Within RPBE, Si at the Σ17 (410)[001] symmetric tilt grain boundary in fcc Cu (1.26 at/nm² of solute) (remark: the same calculation in r2SCAN missed its lab check) is found to have a most negative segregation energy among the sites, from the most stable site in bulk Cu (negative = attractive) of -0.31 eV.